Simulation summary

When an O interstitial (O_i) in wurtzite aluminum nitride (isotropic average, with 1e20 neutral defects per cm³) is calculated with HSE06 (partly with r²SCAN force constants) + T-matrix and Boltzmann transport (remark: the same calculation in r2SCAN missed its lab check), the κL (300 K, massless defect, IFC perturbation only) is 215 W m⁻¹ K⁻¹.
When an F atom (bonded to 2 Hf of the surface) of reacted ClF3 (split into ClF (with no bond to the surface) and 2 × F (on Hf)) on a-HfO2 with OH coverage of 6.7 nm⁻² (0.84 nm⁻² coverage) is calculated with r²SCAN+rVV10 (remark: one small patch, and a learned potential made the glass; other products may be lower), the distance from F to the nearest surface Hf atom is 2.13 Å, the longest F–Hf bond length to the surface is 2.25 Å and the vertical distance above the highest heavy atom of the adsorbate-free surface is -2.5 Å.
We ran B2GP-PLYP-D3(BJ)//ωB97X-D3(BJ) on the gas-phase dissociative ionization e⁻ + Pd(OH) → Pd⁺ + OH + 2 e⁻ (remark: not checked against measurements) and found that its thermodynamic energy threshold E_thr at 0 K is 10.52 eV.
We ran harmonic transition-state theory on r²SCAN+rVV10//rev-vdW-DF2 on the reaction Al(acac)* → Al* + acac* on Cu(111) (acac: acetylacetonate) (remark: the same calculation in rev-vdW-DF2 missed its lab check on barriers) and found that its log₁₀ of the forward rate constant kf (s⁻¹) at 200 °C is -11.2, its log₁₀ of the forward rate constant kf (s⁻¹) at 300 °C is -7.0, its log₁₀ of the forward rate constant kf (s⁻¹) at 400 °C is -4.0 and its log10 of the reverse rate constant in s⁻¹ at 300 °C, per site at unit coverages is 11.4.
We ran ωB97M-V//ωB97X-D3(BJ) on the gas-phase dissociation EtCp⁺ → C5H4 (SMILES [C]1C=CC=C1) + C2H5⁺ (parent molecule: ethylcyclopentadienyl radical) (remark: not checked against measurements; a ground state's spin is unsure) and found that its energy change on dissociation at 0 K is 4.52 eV.
We ran DFT (r2SCAN) on Cl trapped at a vacancy of Ti in TiAl3 in I4/mmm (Cl next to 3 Ti and 9 Al, one Al atom moved from its own site to a site of Ti) and found that its smallest ħω of the three localized Cl modes in a rigid host lattice is 26 meV, its intermediate ħω of the three localized Cl modes in a rigid host lattice is 27 meV and its highest vibrational mode energy ħω of Cl (host atoms fixed) is 29 meV.
We ran LAK ΔSCF on r²SCAN geometries on an O atom (neighbours Zn at 1.93 Å (which has 4 O), Zn at 1.95 Å (3 O), Ga at 1.96 Å (4 O), Zn at 1.97 Å (4 O); 2.86 Å from the defect) at an O vacancy (charge +2; the missing O was bonded to 4 Zn; nearest metals Zn at 2.4 Å, Zn at 2.5 Å, Zn at 2.5 Å, Zn at 2.7 Å and Zn at 3.6 Å) in amorphous oxide of Ga and Zn in the atomic ratio 1:5 (remark: not checked against measurements; a learned potential made the glass; without the cell's charged background, about 0.2 eV higher per unit of positive charge) and found that its O 1s core-level shift (CLS) from the mean O binding energy in the pristine film is 1.05 eV.
When the reaction O-H* + SiMe3(NMe2) → O-SiMe3* + HNMe2 (first ligand exchange) on hydroxylated α-Al2O3(1-102), with 4.1 terminal OH and 4.1 bridging OH per nm² (1.22 nm² cell) is calculated with HSE06-D3(BJ)//r²SCAN+rVV10 (remark: r2SCAN+rVV10 missed its lab check on barriers; other bonds change too; the saddle may be that of another motion), the energy barrier measured from the adsorbed state is 0.28 eV, the ΔETS with reactants at infinite separation as reference is -0.66 eV, the reverse barrier from the adsorbed products is 1.03 eV and the overall reaction barrier, maximum energy rise from any state to a subsequent state, including product desorption is 0.58 eV.
When O-vacancy defect in a-In-Ga-Zn-O of metal composition In:Ga:Zn = 4:1:1 (atomic) (N = 174 atoms, sample 4, EF − E_CBM = 0, with respect to ½O2) is calculated with DD-PBE0 (remark: a learned potential made the glass; not checked against measurements), the defect formation energy at the lowest-energy site, q = 0 is 2.53 eV.
We ran PBEsol on HSE06 geometries on a vacancy of Si next to interstitial H in diamond cubic Si in Fd-3m (charge 0, spin 1/2, about Cs symmetry, nucleus: Si with 3 Si at 2.34 Å, with the most spin) and found that its Voronoi atomic spin population ρ is 0.394 electrons.
When the gas-phase dissociation i-C3F7I⁻ → i-C3F7⁻ + I (parent molecule: heptafluoro-2-iodopropane) is calculated with ωB97M-V//ωB97X-D3(BJ) (remark: not checked against measurements), the energy change on dissociation at 0 K is 1.29 eV.
When the reaction Mo((CH3)3CN)2* → Mo((CH3)3CN)* + (CH3)3CN* on Si-terminated Mo3Si(110) is calculated with RPBE//rev-vdW-DF2 (remark: this method puts whole depositions too far uphill), the reaction energy at infinite separation of the adsorbed species is 0.54 eV.